Calculated properties

CdPb4S5 in No. 71 by vdW-DF2 → directional harmonic mean hole mass ⟨1/mh*⟩⁻¹ 0.353 m_e
Al2Se3 in Cm by DFT (r2SCAN) → directional harmonic mean hole mass ⟨1/mh*⟩⁻¹ 0.922 m_e
Sr2LaTaO6 in C2/m by DFT-PBEsol → directional harmonic mean hole mass ⟨1/mh*⟩⁻¹ 3.317 m_e, shear modulus (VRH average) 48.37 GPa, VRH-averaged elastic modulus E 129.5 GPa, max. Γ phonon freq. (computed cell) 768.5 1/cm, Voigt-Reuss-Hill Poisson ratio ν_VRH 0.339, isotropic aggregate VP 5.501 km s⁻¹
NiHfGe in No. 216 by DFT (LDA) → directional harmonic mean hole mass ⟨1/mh*⟩⁻¹ 0.533 m_e